At the rev-vdW-DF2 level, the reaction Al(CH3)2* + TiBr4* → Al(CH3)2Br* + TiBr3* on Al-terminated Al3Ti(110) (remark: further bonds break past the saddle) shows a Ti–Br distance in the transition state, breaking bond of 3.61 Å, an Al-Br bond length in the transition state (forming bond) of 2.75 Å, a TS imaginary mode frequency with a frozen slab (absolute value) of 43 cm⁻¹, a transition-state net Bader charge of the adsorbate of -1.58 e and an E_ZPE(TS) − E_ZPE(IS) of 0.00 eV.
According to rev-vdW-DF2, the conversion of adsorbed Ti(NH2)Br2 and adsorbed hydrogen into adsorbed Ti(NH2)Br and adsorbed HBr on N/Ti-terminated TiN(100) (remark: the saddle is only one stage's, and another may be higher; freeing the products takes more than this barrier; DFT didn't follow the whole path; a reactant or product has no intact minimum) has a Ti–Br distance in the transition state, breaking bond of 2.45 Å, a Br-H bond length in the transition state (forming bond) of 1.79 Å, a TS imaginary mode frequency with a frozen slab (absolute value) of 271 cm⁻¹, a transition-state net Bader charge of the adsorbate of -0.29 e and an E_ZPE(TS) − E_ZPE(IS) of -0.07 eV.